Compound & Space group & Case & Method & Density of states within about 0.4 eV of the Fermi energy [states/eV per atom] \\
\hline
Sc6InGa & P4/mmm & Nb substituting for Sc (next to 4 In and 8 Sc), 1 in 24 & r²SCAN+SOC & 1.286 \\
CaScS2 & R-3m & neutral N_i center, 28 atoms per supercell & HSE & 0.276 \\
MoIrSi & Pnma & - & LDA & 0.708 \\
Fr4Pd2SbAs & Amm2 & - & r²SCAN-L & 0.607 \\